Compound, Symmetry, System, Method, Remark, Result
(11-20)-oriented Sr2P surface, R-3m, 8.8 Å thin film, r2SCAN+SOC, -, ionization energy 2.45 eV
HfSnS2Te2, Cm, "neutral Sn vacancy (next to 2 S and 4 Te), 36-atom cell, from the pure elements", SCAN+rVV10, doubtful: it includes the strain energy of another functional's geometry, formation energy 1.81 eV